We ran SevenNet-0+D3(BJ) (machine-learned potential) on a neutral Ga-site vacancy (site 1 of 2) in In2Ga2S3Se in P3m1, trigonal ((0001) biaxial strain ε = +1.5%, 32-atom cell, relative to the pure elements) and found that its defect formation energy is 2.4 eV.
When a neutral Al-site vacancy in MgCuAl2 in Cmcm, orthorhombic (32-atom supercell, referenced to the pure elements) is calculated with r²SCAN, the defect formation energy is 1.7 eV.
When a neutral Ru-site vacancy (next to 2 Ge, 6 Ru and 5 Si) in Ru4GeSi3 in R3, rhombohedral (32-atom supercell, referenced to the pure elements) is calculated with PET-OMAD-S (machine-learned potential), the defect formation energy is 1.1 eV.
We ran GGA-PBEsol on neutral Al on the In site in CdInAlO4 in Cm, monoclinic (biaxial ε∥ = -1.6%, (11-20) plane in the ordered lattice's basis, cell size 28 atoms, μi at pure-element values) (remark: doubtful) and found that its defect formation energy is -2.9 eV.